Computed values

TM run on hexagonal Mg5Cu in P-62m, hexagonal, (10-10) facet, thickness t = 18.4 Å (remark: doubtful: it includes the strain energy of another functional's geometry) finished: E_surf = 1.04 J m⁻²
HISS run on monoclinic Ba2CaTaO6 in C2/m, monoclinic, (010) facet, thickness t = 11.9 Å (remark: doubtful: it includes the strain energy of another functional's geometry) finished: E_surf = 1.01 J m⁻²
PET-OMat-S (machine-learned potential) run on SrCaZn2Si2 in P-3m1, (11-20) surface, 8.4 Å film finished: E_surf = 0.93 J m⁻²
HSE03 run on monoclinic GaAlAsSb in Cm, monoclinic, (010) facet, thickness t = 8.0 Å (remark: doubtful: it includes the strain energy of another functional's geometry) finished: E_surf = 0.42 J m⁻²
r²SCAN+rVV10 run on LuScO3 in Pnma, (100) surface, 8.4 Å film finished: E_surf = 1.73 J m⁻²
MACE-MPA-0 (machine-learned potential) run on monoclinic Pd7In3 in C2/m, monoclinic, (010) facet, thickness t = 8.2 Å finished: E_surf = 1.27 J m⁻²
r²SCAN+SOC run on RbBiF6 in R-3, (11-20) surface, 7.8 Å film finished: E_surf = 0.12 J m⁻²
DFT-HSE06 run on Ba2Al in C2/m, (010) surface, 9.1 Å film (remark: doubtful: it includes the strain energy of another functional's geometry) finished: E_surf = 0.32 J m⁻²